First-principles data

## C$_6$H$_4$Cl$_3$N (space group P2$_1$)
r2SCAN+rVV10 results
formation energy: -0.1 eV per atom

## MnPt$_3$Zn$_2$ (space group P4/mmm)
r²SCAN results
formation energy: -0.7 eV per atom

## Rb$_2$USb$_2$S$_6$ (space group C2/m)
r2SCAN+rVV10 results
formation energy: -1.1 eV per atom

## Pd$_5$AgZn$_4$ (space group P4/mmm)
r²SCAN results
formation energy: -0.5 eV per atom